Calculated properties

Formula & Symmetry & System & Theory & Remark & Result \\
\hline
Er-doped anatase TiO$_{2}$ with 2 Er substituting for Ti and 1 oxygen vacancy per 12 formula units & - & most stable of the configurations tested, unstressed, P1 space group, axes in the ideal anatase setting with a ≤ b & PBEsol & the same calculation in r2SCAN+rVV10 missed its lab check; the cell is polar, so this may be a frozen ferroelectric's response & soft-mode frequency along a 98 cm-1; soft-mode frequency along b 130 cm-1; soft-mode frequency along c 361 cm-1; soft-mode share of the ionic permittivity along a 0.14; soft-mode share of the ionic permittivity along b 0.12; soft-mode share of the ionic permittivity along c 0.10 \\
SiH$_{2}$Cl$_{2}$ on Ir(111) bearing a (2×2) quarter layer of O at fcc sites & - & coverage 0.98 per nm², reacted: split into SiHCl (on Ir and O), OH (with O from the surface, unbound) and Cl (on Ir), 1 Si-H and 1 Si-Cl bonds opened & vdW-DF2 & not checked against measurements; other products may be lower & reactive adsorption energy from the gas (negative if exothermic) -2.08 eV \\
β-Si$_{3}$N$_{4}$ & - & O-for-N substitution adjacent to a C-for-N substitution, Cs-symmetric defect, net charge 0 & RPBE at r2SCAN's lattice & - & mean distance from C to 3 Si neighbours (for the defect's C) 1.741 Å; mean distance from O to 2 Si neighbours (for the defect's O) 1.766 Å \\
LaAg2Si2 & I4/mmm & r2SCAN structure & r2SCAN + spin-orbit coupling + Boltzmann transport with a constant mean free path & the same calculation in r2SCAN missed its lab check & ordinary weak-field Hall coefficient at 295 K (negative if electron-like) (field along a) 4.98 ×10⁻¹⁰ m³/C; ordinary weak-field Hall coefficient at 295 K (negative if electron-like) (field along c) 1.95 ×10⁻¹⁰ m³/C; ordinary weak-field Hall coefficient at 295 K (negative if electron-like) (averaged over directions) 3.97 ×10⁻¹⁰ m³/C \\
S at the coincidence interface of Rh(111) with N-terminated WC-type TaN(0001) & - & substituting on the most compressed Rh site, one solute atom per 1.00 nm², matched at 16:13 surface cells, rotated by 13.9°, TaN strained by 1.5% and 1.5% & r2SCAN & not checked against measurements; an idealized interface, with no sites tried inside the TaN & segregation energy from a substitutional site in bulk Rh (negative if bound) -0.18 eV \\
a-SiO$_{2}$ with a surface OH coverage of 4.1 per nm² & - & reaction O-H* + Ru(EtCp)(dmpd) → O-Ru(EtCp)* + Hdmpd (Ru(EtCp)(dmpd) = (2,4-dimethylpentadienyl)(ethylcyclopentadienyl)ruthenium) at a full inhibitor layer of butylphosphonic acid (bound by BuPO3H2 + OH* → PC4H10O3* + H2O; 3.4 per nm²), less one molecule per cell,, surface cell area 1.45 nm² & optB88-vdW//r2SCAN+rVV10 & not checked against measurements; one patch of a glass that a learned potential made; the slab has a lower form & reaction energy (from the separated reactants to the adsorbed products) 0.13 eV; reaction energy (from the separated reactants to the separated products) 0.62 eV \\
interstitial fluorine in low-density amorphous InGaZnO$_{4}$ (5.24 g/cm³) & - & fluoride site at q = -1, bond lengths F–Zn 2.01 Å and F–In 2.16 Å, E$_{F}$ at the CBM, referenced to ½F$_{2}$ & r2SCAN & a learned potential made the glass; not checked against measurements; one site in one model & formation energy (charge -1) -3.57 eV \\
interstitial H in a Pt(111)/m-HfO$_{2}$(010)/Pt(111) stack & - & 1.7 angstrom from the electrode's outer atomic plane at interface no. 1, 9.4×10¹³ per square centimetre & PBEsol & one site in one model & number of Bader electrons that the electrode gains from the defect -0.22; Bader charge of the H atom -0.23 e \\
the reaction WCl5(g) + 9/2 SiH3N(CH3)2(g) → WSi2(s) + 9/2 HN(CH3)2(g) + 5/2 SiCl2(g) + 9/2 H2(g) & - & - & ωB97M(2) with measured sublimation enthalpies and rev-vdW-DF2's formation energy of the solid & the same calculation in ωB97M-V missed its lab check & reaction enthalpy at 298 K 0.37 eV \\
rhombohedral BaTiO$_{3}$ & R3m, No. 160 & As-for-Ba substitution & r2SCAN with HSE06 band edges & - & zero phonon line (electron capture at charge +3) 3.50 eV; relaxation energy (electron capture at charge +3) 1.27 eV; mean phonon energy (electron capture at charge +3) 60 meV; lower bound on the Huang Rhys factor (electron capture at charge +3) 21.2; classical barrier to nonradiative capture (electron capture at charge +3) 0.98 eV; emission width at 300 K (electron capture at charge +3) 0.72 eV \\
Ru(0001) (clean surface) & - & reaction HfCp(NMe2)3 → Hf(C5H5)(NMe2)2* + NMe2* (HfCp(NMe2)3 = (cyclopentadienyl)tris(dimethylamido)hafnium) at a full inhibitor layer of trimethoxy(propyl)silane (bound by Si(nPr)(OMe)3 → SiC6H15O3* + ½ H2; 1.9 per nm²), surface cell area 1.57 nm² & optB88-vdW//r2SCAN+rVV10 & not checked against measurements; the inhibitors move aside, over an unknown barrier & transition-state energy (relative to the separated reactants) 1.90 eV; activation barrier (from the adsorbed state) 2.87 eV; shift of the transition-state energy by the inhibitor (inhibited less uninhibited surface, each at its best site) 3.60 eV \\
Pt2Al3 & P-3m1 & Pt on Al's site, site of multiplicity 1 and symmetry -3m. & r2SCAN & - & relaxation volume (135-site supercell) 4.0 Å³; Bader charge of the antisite Pt atom -0.88 e \\
HfO$_{2}$ (polar orthorhombic, No. 29) doped with Y and Ta on 6.25% and 6.25% of the cation sites respectively & - & (001) growth plane, +2% biaxial strain, disorder represented by a single quasi-random Hf$_{28}$Y$_{2}$Ta$_{2}$O$_{64}$ supercell & r2SCAN+rVV10 & - & mean Born effective charge of Y 3.98 e; mean Born effective charge of Hf 5.21 e; mean Born effective charge of Ta 6.16 e; mean Born effective charge of O -2.60 e \\
4H-SiC & P6$_{3}$mc, No. 186 & interstitial F atom adjacent to a N-for-C substitution, ground-state configuration in each charge state & r2SCAN & the pair may not be bound; not checked against measurements & relaxation volume (charge +2, Fermi level at the valence band top) 7.4 Å³; relaxation volume (charge +2, Fermi level at the conduction band bottom) 8.1 Å³; slope of the formation energy with tensile biaxial strain in the (001) plane (charge +2, Fermi level at the valence band top) -91 meV/%; slope of the formation energy with tensile strain under uniaxial stress along [100] (charge +2, Fermi level at the valence band top, minimum over orientations) -38 meV/%; slope of the formation energy with tensile strain under uniaxial stress along [100] (charge +2, Fermi level at the valence band top, maximum over orientations) -33 meV/% \\
clean NiAl(110) surface & - & C atom (bonded to N and 3 C) of intact adsorbed tBuNH2, adsorbate coverage of 1.08 per nm² & RPBE ΔSCF on r2SCAN+rVV10 geometries & not checked against measurements; the hole is probably overscreened in this small cell & core-level C 1s binding-energy shift (relative to C bonded to N and 3 C in gaseous tBuNH2, after adding the adsorbate-free surface's work function) -0.10 eV \\
gas-phase negative ion formation via e⁻ + WH$_{2}$Cl → WHCl⁻ + H & - & - & r2SCAN-D4//ωB97X-D3(BJ) & not checked against measurements & thermochemical threshold energy at 0 K 1.56 eV \\
the reaction AlCpI2* → AlCpI* + I* on Al-terminated Al3Ti(110) & - & - & r2SCAN+rVV10//rev-vdW-DF2 & this method puts whole depositions too far uphill & reaction energy (each species adsorbed separately) 0.02 eV \\
Mo & Im$\bar{3}$m, No. 229 & substitutional Ar impurity & RPBE + defect scattering theory & - & residual resistivity in the dilute limit 8.15 μΩ cm per at.% \\
gas-phase reaction Ti(MeCp)Cl3 → Ti(MeCp)Cl2 + Cl & - & - & a collision-limit estimate on ωB97M(2)//PBE0-D3(BJ) & not checked against measurements & log10 of an upper bound on the high-pressure rate constant in s⁻¹ (200 °C) -22.5; log10 of an upper bound on the high-pressure rate constant in s⁻¹ (300 °C) -15.6; log10 of an upper bound on the high-pressure rate constant in s⁻¹ (400 °C) -10.7 \\
H$_{3}$PO$_{4}$-promoted aqueous hydrolysis of the Si-Si bond of Si(SiH$_{3}$)(OH)$_{2}$-SiH$_{3}$ (Si cluster model) & - & explicit solvation by 3 extra waters, 1 molar etchant, direct channel, not via an adduct & ωB97M-V/SMD//B3LYP-D4 & this method missed its lab check & electronic energy of the reactant complex relative to the separated reactants -46.8 kJ/mol; electronic energy of the first transition state relative to the separated reactants (Si-O forms, Si-Si breaks and H transfer) 36.9 kJ/mol; electronic energy of the intermediate relative to the separated reactants (with the bond broken and a new group on the center) 28.3 kJ/mol; electronic energy of the second transition state relative to the separated reactants (3 H transfers) 45.5 kJ/mol; electronic energy of the product complex relative to the separated reactants -145.1 kJ/mol \\
Bi3/Ti(0001) & - & lowest-energy structure found, unreacted with the surface & RPBE & the same calculation in r2SCAN+rVV10 missed its lab check; the slab's magnetism may be an artefact & binding energy per atom against isolated adatoms (positive if bound) 0.04 eV; energy to detach one atom as an isolated adatom 0.06 eV; binding energy per atom against free atoms (positive if bound) 3.64 eV \\
cleavage of the Nb–O bond by HF in water for the NbO(OH)2-ONbO(OH)2 cluster model of Nb2O5 & - & 3 additional explicit waters, etchant concentration 1 mol L⁻¹, via initial coordination of the entering ligand to the metal, not the lowest route located & LC-ωPBE-D3(BJ)/SMD//B3LYP-D4 & this method missed its lab check; rough, as a constrained structure stands in for a saddle; the metal has fewer neighbors than in many solids, so may react far more easily than its film; the metal may hold too few waters; ωB97M-V's barriers on metals are below measured ones; forms with a further bridge, which can be much lower, were left out & Gibbs energy barrier at 25 °C (largest rise from the reactants or any minimum reached first) 76.8 kJ/mol \\
w-AlN & - & C-for-N substitution, N↑ − N↓ equivalent to 0 μB at q = +3 and 1 μB at q = +2 & HSE06 & one charge is never the lowest (negative U); the spin is unsure & mass-weighted displacement ΔQ between the charge states (+3/+2) 2.28 amu^½ Å; largest displacement of an atom between the charge states (+3/+2) 0.33 Å \\
wurtzite GaN co-doped with Li (4.17% of cation sites) and Zr (8.33% of cation sites) & - & unstressed, one Ga$_{42}$Zr$_{4}$Li$_{2}$N$_{48}$ SQS, uniform polarity inversion across the flat-layer hexagonal state & PBEsol & not checked against measurements & switching barrier 342.4 meV per formula unit; energy of the reversed state relative to the start, with the dopants left in place -0.5 meV per formula unit; spontaneous polarization (half the charge switched along c) 128.6 μC/cm² \\